formula	symmetry	case	theory	remark	result	measured
hexagonal Cr3 Si1 Ta2	P6_3/mmc	-	DFT-r2SCAN	-	mass per unit volume 11.14 g/cc; E_hull (compound itself excluded from the hull) 19 meV atom⁻¹; E_coh 5.43 eV/atom; DOS at the Fermi level 0.31 per eV per atom	-
scheelite-type ThGeO4	-	-	DFT-r2SCAN	-	electron density-of-states effective mass 0.71 m0; valence-band DOS effective mass 9.19 m0; minimum CB to CB+1 separation ΔE_min around the CBM 0.75 eV; electron effective mass in the lightest direction 0.69 m0; m*_e along the heaviest axis 0.79 m0; magnitude of the exchange splitting of the conduction band edge 0.00 eV	-
triclinic Mg1 Mn4 O8	P-1	-	DFT-HSE06	-	theoretical E_g 2.58 eV	-
trigonal Cr1 Ni2 Te3	P3m1	-	r2SCAN+rVV10	-	energy barrier for interlayer sliding 2.42 meV Å⁻²; sliding barrier ΔE_slide (larger value if there are two inequivalent gaps) 2.42 meV Å⁻²	-
Ca2NiWO6	P21/c	-	r2SCAN+U+rVV10	-	bulk modulus B 165 GPa	-
thiospinel CuIr2S4	-	-	DFT-r2SCAN	-	E_form -0.49 eV/atom	-
Zr2As3Se	P4mm	-	DFT-r2SCAN	-	shear modulus of elasticity 64 GPa; Young's modulus of elasticity 163 GPa	-
rhombohedral Ca3 Mo1 O6	R3	-	r2SCAN+rVV10	-	shear modulus of elasticity 56 GPa; Young's modulus of elasticity 144 GPa	-
NaNb2TeSe3	P3m1	-	r2SCAN+rVV10	-	mass per unit volume 5.88 g/cc; E_hull (compound itself excluded from the hull) 57 meV atom⁻¹; E_coh 4.60 eV/atom; DOS at the Fermi level 0.48 per eV per atom	-
orthorhombic Ag8 Mn1 S8 Sn3 Te4 (011) surface	Fmm2	-	r2SCAN+rVV10	-	surface energy per unit area 0.40 J m⁻²	-
tetragonal Ge1 S6 Si2	I-42d	-	r2SCAN+rVV10	-	shear modulus of elasticity 21 GPa; Young's modulus of elasticity 51 GPa	-
BeZnSi2P4	I-4	interstitial Ni	the study of a defect (r2SCAN, against HSE06's band edges)	-	E_f(defect) at E_F = (E_V + E_C)/2 for the most favorable chemical potentials 1.61 eV; midgap interstitial formation energy E_form relative to the elemental phase 1.04 eV	-
calcite-type GaBO3	-	ion: H, by: interstitial, directions: 1	HSE06 (on a learned potential's structures, which DFT didn't relax again where its forces were small, with any size correction from that potential's own relaxations, and in HSE06's lattice)	-	HSE06-calculated migration energy E_m of H_i along the easiest route 0.74 eV	-
Fe6AlGe	R-3m	(10-14) surface	DFT-r2SCAN	-	surface energy per unit area 2.04 J m⁻²	-
orthorhombic P1 Ru1 W1	Pnma	-	DFT-HSE06	-	theoretical E_g 0.00 eV	-
tetragonal Cu3 Sb1 Se4	I-42m	-	r2SCAN+rVV10	-	elongation of the crystal's equilibrium form 1; ECS flatness 1.05; relative area of the most exposed facet family in the Wulff construction 50 %; average surface energy γ_avg of the Wulff particle 0.45 J m⁻²; formation energy at a particle size of 5 nm -0.137 eV/atom; Wulff shape sphericity Ψ 0.94	-
tetragonal I2 Li4 O1	I4/mmm	-	r2SCAN+D4	-	E_form -1.62 eV/atom	-
orthorhombic Ca2 S2 Se1 Zn1	Cmc2_1	-	DFT-HSE06	-	E_form -1.67 eV/atom	-
monoclinic Cr1 La3 O12 Ti3	Pm	V_O^0	r2SCAN+U	-	change in net magnetic moment per vacancy 0.89 μB	-
rhombohedral Cd2 Li2 O3	R-3m	-	DFT-r2SCAN	-	V/N 11.0 Å³/atom	-
monoclinic Al1 Hf1 Na4 O12 P1 Si2	Cc	-	PBE0	-	net spin moment 0.00 Bohr magnetons per atom	-
monoclinic tridymite (SiO2)	Cc	(100) surface	DFT-r2SCAN	-	surface energy per unit area 2.27 J m⁻²	SiO2 (amorphous): mean surface energy = 0.27 J/m² (surface enthalpy)
orthorhombic Al1 N1 O1 Zn1	Pmc2_1	F_O	a hydrogen-like model (on r2SCAN+rVV10's band mass)	a hydrogen-like estimate	HSE06 ionization energy of the deepest defect level, measured from the nearer band edge 0.05 eV; HSE06 donor transition level of the dopant below the conduction-band minimum 0.05 eV	-
orthorhombic Bi1 Co1 O3	Pnma	-	r2SCAN+rVV10	-	shear modulus of elasticity 91 GPa; Young's modulus of elasticity 239 GPa	-
monoclinic Ag1 Ga1 Mg1 Te3	Cm	-	DFT-r2SCAN	-	E_form -0.55 eV/atom	-
CdV4O10	P-1	-	r2SCAN+U	-	mass per unit volume 4.26 g/cc; E_hull (compound itself excluded from the hull) 28 meV atom⁻¹	-
orthorhombic Ga1 Zn3 Zr2 (102) surface	Fmmm	-	DFT-r2SCAN	-	surface energy per unit area 1.59 J m⁻²	-
tetragonal Pt3 Sc2 Ti1	P4/mmm	-	r2SCAN+rVV10	-	E_form -1.13 eV/atom	-
monoclinic Ag3 S2 Sb1 Se2	C2	-	r2SCAN+rVV10	-	V/N 24.3 Å³/atom	-
orthorhombic Ge3 Rh5 (010) surface	Pbam	-	DFT-r2SCAN	-	surface energy per unit area 1.74 J m⁻²	-
monoclinic Ga1 In1 Te3 (010) surface	Cc	-	DFT-r2SCAN	on (010), C next to In, H to Te	activation barrier E_a for CH4(ads) dissociation calculated with the r2SCAN functional 1.86 eV; dissociative adsorption barrier of gas-phase CH4 (r2SCAN) 1.726 eV; r2SCAN dissociative adsorption energy of CH4 (adjacent fragments) 0.75 eV; E_TS(CH4 dissociation, r²SCAN) 1.73 eV	-
Ca4GeN4	P21/c	interstitial C	r2SCAN, against HSE06's band edges	-	donor ionisation energy (E_C − E_D) 0.74 eV; acceptor energy level E_A measured from the top of the valence band 2.06 eV; deepest defect level measured from the nearest band edge 1.15 eV	-